DFT results

SevenNet-0 (machine-learned potential) run on ordered Hf₀.₅Ti₀.₅O₂ (I4̄m2, no. 119) finished: lowest optical phonon at the zone centre (negative if imaginary) = -141.9 cm⁻¹
GW (G₀W₀@PBE) run on SiH (P3̄m1, no. 164), (0001) in-plane biaxial strain of -2% finished: calculated band gap = 3.03 eV
DFT-r2SCAN run on BaSrHf2O6 (P4/mmm), -2% uniaxial strain along [010] finished: mean electron mass = 0.48 electron masses
DFT-PBEsol run on CoNi₄Cu₅ (P6̄m2, no. 187), under an applied pressure of 5 GPa finished: change in volume = -2.388 %